We ran optPBE-vdW on PbCu₃O₄ [Pc] and found that its magnetic moment is 0.1 μB/atom.
We ran PBEsol on cubic lanthanum manganite and found that its magnetic moment is 0.7 μB/atom.